DFT results

Crystal  Space group  Method  Minimum optical phonon frequency ω_min at the Γ point (imaginary modes negative) [1/cm]
HgZr2Mo  P4/mmm  PET-OMat-S (machine-learned potential)  90.27